AlAs, complex formed by a Si-for-Al substitution and an interstitial H atom, charge state 0, C_3v symmetry; RPBE at r²SCAN's lattice; bond length H-Si (at the defect, 64-site cell, one k-point): 1.561 Å